We ran optPBE-vdW on Nb12CuPb3 (Fm-3) (remark: doubtful: it includes the strain energy of another functional's geometry) and found that its enthalpy of mixing ΔH_mix from the Pm-3n end members Nb3Cu and Nb3Pb is 24.72 meV/atom.